First-principles data

We ran DFT (r2SCAN) on the Si-doped (11-22)[1-100] symmetric tilt GB in hcp Ru (solute replacing Ru at 2.3 Å from the GB plane, coverage of 1 atom per 0.95 nm²) (remark: this method missed its lab check) and found that its segregation energy from a substitutional site in bulk Ru (negative if bound) is -0.08 eV.
We ran DFT (r2SCAN) on interfacial W at coincident Ru(0001)/TiN(001) (substitution at the most compressed Ru site, coverage one solute per 1.01 nm², 16 and 11 surface cells matched, relative rotation 4.3°, TiN strained 3.1% and -0.2%) (remark: not checked against measurements; an idealized interface, with no sites tried inside the TiN) and found that its segregation energy from a substitutional site in bulk Ru (negative if bound) is -0.08 eV.
When W-segregated Ru(0001)/TaN(0001) coincidence interface, with TaN in the WC prototype and N-terminated (substitution at the most compressed Ru site, coverage one solute per 1.01 nm², 16 and 13 surface cells matched, relative rotation 13.9°, TaN strained 2.2% and 2.2%) is calculated with DFT (r2SCAN) (remark: not checked against measurements; an idealized interface, with no sites tried inside the TaN), the segregation energy from a substitutional site in bulk Ru (negative if bound) is -0.60 eV.
We ran DFT (PBEsol) on Co segregated to the coincidence interface between Ru(0001) and Si-terminated 3C-SiC(111) (solute coverage 1 atom per 0.76 nm², 4:3 coincidence cell, 30° rotation, SiC strained 1.4% and 1.4%) (remark: not checked against measurements; an idealized interface, with no sites tried inside the SiC) and found that its segregation energy from a substitutional site in bulk Ru (negative if bound) (most stable site) is -0.31 eV.
We ran DFT (r2SCAN) on silicon at the coincidence interface joining Ru(0001) to β-Si₃N₄(0001) (substitution at the most compressed Ru site, coverage one solute per 1.58 nm², 25 and 3 surface cells matched, relative rotation 30°, Si₃N₄ strained 2.6% and 2.6%) (remark: not checked against measurements; an idealized interface, with no sites tried inside the Si3N4) and found that its segregation energy from a substitutional site in bulk Ru (negative if bound) is -0.19 eV.
We ran DFT (r2SCAN) on Cu at the coincidence interface of Ru(0001) with O-terminated α-quartz SiO2(0001) (substituting on the most open Ru site, one solute atom per 0.82 nm², matched at 13:4 surface cells, rotated by 13.9°, SiO2 strained by -0.9% and -0.9%) (remark: not checked against measurements; an idealized interface, with no sites tried inside the SiO2) and found that its segregation energy from a substitutional site in bulk Ru (negative if bound) is -0.93 eV.